r²SCAN gives KGd<sub>2</sub>AgS<sub>4</sub> in Cmcm a formation energy from the elements of -1.8 eV per atom.
r²SCAN gives the (001) surface of Mg2Si2Sb3P in C2 a γ<sub>surf</sub> of 0.6 J m-2.
r2SCANh, of the electrons alone, at long wavelengths predicts that Hg<sub>2</sub>SnSiP<sub>4</sub> in I-4 has a n<sub>max</sub> − n<sub>min</sub> of 0.042 and a real part of the refractive index of 3.441.
r2SCAN+rVV10 predicts that Nb2CuSi2 in C2/m has a density of 7.04 g/cm3, an energy relative to competing phases of 56 meV/atom, a cohesion energy of 6.00 eV per atom and a DOS(E<sub>F</sub>) of 0.43 per eV per atom.
r²SCAN predicts that a (101)-oriented surface of Ag<sub>2</sub>BeSiTe<sub>4</sub> in I-4 has a γ<sub>surf</sub> of 0.3 J m-2.
r²SCAN predicts that K<sub>2</sub>CuP in Cmcm has an ε<sub>∞</sub> (r2SCAN) of 5.71.
Boltzmann equation in PET-MAD, on a structure that the potential relaxed and DFT didn't predicts that Hg<sub>2</sub>SnSiAs<sub>4</sub> in I-4 (temperature: 300) (remark: without scattering by electrons) has an average phonon thermal conductivity at 300 K from Boltzmann transport with an ML potential of 2.08 W/(m·K), a largest eigenvalue of the κ<sub>l</sub> tensor at 300 K (MLIP + BTE) of 2.08 W/(m·K), a min. principal κ<sub>L</sub> (300 K, BTE, MLIP) of 2.07 W/(m·K), a lattice thermal conductivity anisotropy ratio κ<sub>max</sub>/κ<sub>min</sub> at 300 K (BTE, machine-learned potential) of 1.01, a Tr(κ<sub>L</sub>)/3 of the isotope-pure crystal at 300 K from the phonon Boltzmann equation with an ML interatomic potential of 2.09 W/(m·K) and a lattice contribution to the a-axis thermal conductivity at 300 K (MLFF + BTE) of 2.08 W/(m·K).
r²SCAN gives Zn<sub>2</sub>Ge<sub>3</sub>O<sub>8</sub> in C2/m a shear modulus μ of 63 GPa and a Young's modulus E of 167 GPa.
r2SCANh predicts that La<sub>3</sub>SbN<sub>2</sub> in Pmmn has a net spin moment of 0.0 μ_B/atom.
Boltzmann equation in the hybrid HSE06 gives BiZn<sub>2</sub>VO<sub>6</sub> in P-1 a relative coherence contribution to the lattice thermal conductivity at 300 K (BTE, HSE06) of 22.98 %, a ratio of the largest to the smallest principal lattice thermal conductivity at 300 K calculated with the HSE06 hybrid functional of 1.62, a phonon thermal conductivity κ<sub>ph</sub> at 300 K in the direction of poorest heat conduction, calculated with HSE06 of 1.18 W/(m·K), a mode-averaged phonon linewidth normalized by frequency at 300 K with the HSE06 hybrid functional of 4.5 % and a direction-averaged lattice thermal conductivity κ<sub>lat</sub> at 300 K from the HSE06 phonon BTE of 1.61 W/(m·K).
r²SCAN gives a (10-10)-oriented surface of Zr<sub>5</sub>Te<sub>6</sub> in P-3m1 an electron work function of 4.2 eV.
r2SCAN with the coupling to phonons predicts that Hf<sub>2</sub>SiAs<sub>3</sub> in P-4m2 has a linear specific heat coefficient at the r2SCAN level of 5.78 mJ/(mol K²).